An O atom (bonded to C) of intact adsorbed Co(CO)3(NO) on hydroxylated monoclinic HfO2(-111) surface (2.3 terminal OH/nm², 2.3 bridging OH/nm²) (θ = 0.76 nm⁻²) was studied in PBEsol ΔSCF on r2SCAN+rVV10 geometries (remark: not checked against measurements; a bond of the surface opens), where its chemical shift ΔE_b of the oxygen 1s binding energy relative to oxygen bonded to carbon in Co(CO)3(NO) vapour equals -1.82 eV.
An O atom (neighbours Zn at 1.97 Å (which has 4 O), Zn at 1.97 Å (4 O), Zn at 1.98 Å (4 O), Zn at 2.25 Å (4 O); 2.31 Å from the defect) at an O vacancy (charge 0; the missing O was bonded to 4 Zn; nearest metals Zn at 1.7 Å, Zn at 1.8 Å, Zn at 2.0 Å, Zn at 3.1 Å and Zn at 3.3 Å) in amorphous Ga-Zn mixed oxide with a molar Ga-to-Zn ratio of 1:2 was studied in LAK ΔSCF on r2SCAN geometries (remark: not checked against measurements; a learned potential made the glass), where its O 1s BE shift vs. mean O BE of the defect-free film equals -0.76 eV.
The (La_Al–C_Al) defect complex in alpha-alumina in R-3c, No. 167 (charge -1, atom: O with 3 Al at 1.77 to 1.86 Å and 1 La at 3.01 Å, 2.5 Å from the defect) was studied in HSE06 ΔSCF on r2SCAN geometries (remark: such values missed their lab check), where its E_B(O 1s) − E_B(O 1s, perfect crystal) equals -1.84 eV.
An O atom (neighbours In at 2.03 Å (which has 4 O), In at 2.11 Å (5 O), In at 2.13 Å (6 O); 3.08 Å from the defect) at an O vacancy (charge +2; the missing O was bonded to 2 In and 1 Ga; nearest metals Ga at 2.0 Å, In at 2.5 Å, In at 3.0 Å, In at 3.2 Å and Ga at 3.4 Å) in amorphous In-Ga mixed oxide with a molar In-to-Ga ratio of 3:1 was studied in r2SCAN ΔSCF (remark: not checked against measurements; a learned potential made the glass; includes a lasting rearrangement of the glass; without the cell's charged background, about 0.2 eV higher per unit of positive charge), where its O 1s BE shift vs. mean O BE of the defect-free film equals -0.36 eV.
Within PBEsol ΔSCF on HSE06 geometries, an O atom (bonded to 2 Si at 1.72 to 1.73 Å and 1 In at 2.19 Å; 4.6 Å from the defect's centre; 0.3 Å into the amorphous SiO2 from the interface) at an O vacancy (charge +2; 2.9 Å into the amorphous SiO2 from the interface) in a stack of model 2 of the amorphous SiO2/amorphous InGaZnO4 heterostructure (remark: atoms' shifts narrowly missed their lab check; one small model of the interface; includes a wider rearrangement of the stack; atoms move off their sites; not converged with the cell's size) is found to have a ΔBE (O 1s, same atom, with defect minus without) of 2.95 eV and an initial-state contribution to the O 1s core-level shift relative to the same atom without the defect of 2.73 eV.
Within HSE06 ΔSCF on r2SCAN geometries, Al on Hf's site next to W on Hf's site in HfZrO4 in Pc (polar orthorhombic phase, Hf and Zr in alternate (001) planes, charge +1, atom: O with 1 Al at 2.05 Å, 2 Zr at 2.17 to 2.43 Å and 1 W at 2.19 Å, 2.1 Å from the defect) (remark: such values missed their lab check) is found to have an O 1s binding energy shift with respect to the corresponding site in the pristine bulk of -0.03 eV and an O 1s binding energy minus its site-averaged value in the defect-free lattice of 0.21 eV.
Within r2SCAN ΔSCF, an O atom (neighbours Ga at 1.82 Å (which has 4 O), Ga at 1.95 Å (5 O), In at 2.12 Å (6 O)) in amorphous indium gallium zinc oxide with an atomic ratio of In:Ga:Zn = 1:3:6 (pristine structure from quench run 6) (remark: not checked against measurements; a learned potential made the glass) is found to have an O 1s BE shift vs. mean O BE of the defect-free film of -0.24 eV.
Within r2SCAN ΔSCF, an O atom (neighbours Ga at 1.88 Å (which has 3 O), In at 2.05 Å (5 O), In at 2.18 Å (6 O); 2.96 Å from the defect) at an O vacancy (charge 0; the missing O was bonded to 1 In, 1 Ga and 1 Zn; nearest metals Ga at 1.4 Å, Zn at 1.6 Å, In at 2.1 Å, Zn at 3.3 Å and Zn at 3.4 Å) in amorphous In-Ga-Zn oxide (In:Ga:Zn = 5:1:3) (remark: not checked against measurements; a learned potential made the glass) is found to have an O 1s BE shift vs. mean O BE of the defect-free film of -0.28 eV.